CoMn<sub>2</sub>O<sub>4</sub> (cobalt manganite) in I4<sub>1</sub>/amd by r2SCAN+U => distance to the next valence band of its spin 0.17 eV